## TaPd2Cu in I4/mmm
PBEsol results
enthalpy of formation: -0.3 eV atom⁻¹

## Ga$_{3}$Al$_{3}$B$_{2}$As$_{8}$ in R3m
PBEsol+D3(BJ) results
remark: doubtful: it includes the strain energy of another functional's geometry
enthalpy of formation: -0.1 eV atom⁻¹

## WAl in I4$_{1}$/amd
r²SCAN+D3(BJ)-ATM results
remark: doubtful
enthalpy of formation: -0.1 eV atom⁻¹

## La$_{2}$ScInO in P4/mmm
r²SCAN+rVV10 results
enthalpy of formation: -1.6 eV atom⁻¹

## Mg3HfTi2N6 in C2/m
LAK results
remark: doubtful: it includes the strain energy of another functional's geometry
enthalpy of formation: -1.6 eV atom⁻¹

## Mg2ZnCd3O6 in P1
r²SCAN results
enthalpy of formation: -1.8 eV atom⁻¹

## Al$_{4}$P$_{3}$Sb in R3m
optB88-vdW results
enthalpy of formation: -0.6 eV atom⁻¹

## MoAgNi$_{2}$ in Pmm2
PBEsol results
enthalpy of formation: 0.2 eV atom⁻¹

## Mg$_{3}$Au$_{2}$In in P4/mmm
r²SCAN results
enthalpy of formation: -0.5 eV atom⁻¹

## scheelite lutetium orthoniobate
LDA results
remark: doubtful: it includes the strain energy of another functional's geometry
enthalpy of formation: -3.5 eV atom⁻¹

## Nb$_{2}$TiSiC$_{4}$ in P3m1
PET-OMat-S (machine-learned potential) results
enthalpy of formation: 0.0 eV atom⁻¹

## TaNb$_{2}$W$_{2}$Mo in Amm2
HSE06 results
enthalpy of formation: -0.1 eV atom⁻¹

## Cu$_{2}$HgIn$_{2}$Se$_{5}$ in Cm
PET-OMAD-S (machine-learned potential) results
enthalpy of formation: -0.4 eV atom⁻¹

## AlLa2Y in P4/mmm
PET-OMAD-S (machine-learned potential) results
remark: doubtful: it relaxed to a cell whose proportions differ from the given one's by over 8%
enthalpy of formation: -0.1 eV atom⁻¹

## CaLaRhNi in Amm2
r²SCAN results
enthalpy of formation: -0.4 eV atom⁻¹

## MgHg$_{2}$SSe$_{2}$ in Cmc2$_{1}$
TM results
remark: doubtful: it includes the strain energy of another functional's geometry
enthalpy of formation: -0.5 eV atom⁻¹

## In$_{2}$Ga$_{2}$AlAs$_{2}$Sb$_{3}$ in Cm
r²SCAN results
enthalpy of formation: -0.3 eV atom⁻¹

## GeTe2 in P63mc
HSE06 results
remark: doubtful: it includes the strain energy of another functional's geometry
enthalpy of formation: 0.1 eV atom⁻¹

## BaZn4La in F-43m
AM05 results
enthalpy of formation: -0.2 eV atom⁻¹

## Ca3Pd2 in Immm
PET-OMAD-S (machine-learned potential) results
enthalpy of formation: -0.5 eV atom⁻¹

## AuAgZn2 in Fm-3m
optB88-vdW results
enthalpy of formation: -0.2 eV atom⁻¹

## MgLaPd$_{2}$Si in I$\bar{4}$m2
PBEsol results
enthalpy of formation: -0.7 eV atom⁻¹

## Zn$_{3}$SeTe$_{2}$ in P6$_{3}$mc
WC results
enthalpy of formation: -0.5 eV atom⁻¹

## Hf$_{4}$Cr in I4/m
HSE06 results
enthalpy of formation: 0.3 eV atom⁻¹